| crystal | symmetry | system | functional | remark | isotropic part a_iso of the ¹⁸¹Ta hyperfine tensor [MHz] |
|---|---|---|---|---|---|
| monoclinic HfO2 | P21/c | S on O's site next to Ta on Hf's site, charge -1, spin 1, on the O site with 3 Hf at a mean 2.08 Å, about C1 symmetry, nucleus: Ta with 6 O at 2.14 to 2.24 Å and 1 S at 2.33 Å, part of the defect and with the most spin | DD-PBE0 on HSE06 geometries | transition-metal guests' couplings missed their lab check; much of the isotropic part may be the PAW potential's error; the PAW potential made test molecules' isotropic parts too large; the orbital term is left out, and may be large; the isotropic part lacks core polarization | -443 |